Calculations on a 6-atom Pd cluster on the bare, p(2×2)-reconstructed Si(100) surface with buckled dimers (putative global minimum, unreacted with the surface) with rev-vdW-DF2 (remark: the same calculation in r2SCAN+rVV10 missed its lab check; an atom lies within the surface; a larger cell may hold a lower, longer shape; rests on an intact structure that is metastable against reacting with the surface; the flat form isn't level) yield a formation energy per atom with respect to bulk metal of -0.11 eV, an E_b/n relative to isolated gas-phase atoms (positive = bound) of 4.13 eV, an E_4 + E_2 − E_N (adsorbed clusters, N the total number of atoms) of 0.58 eV and an E_3 + E_3 − E_N (adsorbed clusters, N the total number of atoms) of 0.66 eV.
Calculations on the clean distorted cubic TaN(100) surface with an adsorbed Pd_4 cluster (putative global minimum, unreacted with the surface) with RPBE (remark: the same calculation in r2SCAN+rVV10 missed its lab check; this method wrongly makes the bulk metal magnetic; a soft, vacancy-free slab, unlike the real crystal) yield a formation energy per atom with respect to bulk metal of 0.38 eV.